crystal & symmetry & functional & result \\
\hline
orthorhombic YPd$_4$AgHg & Cmmm, #65 & r2SCAN meta-GGA & incompressibility 122 GPa \\
LiMgAlSi3As6 & P21 & r2SCAN meta-GGA & V/N 22.2 Å³/atom \\
La4Y2O9 & C2/m & r2SCAN meta-GGA & heat of formation -3.71 eV/atom \\
tetragonal BaSr$_3$Fe$_2$Ti$_2$O$_{12}$ & P4/mmm, #123 & r2SCAN+U & V/N 11.9 Å³/atom \\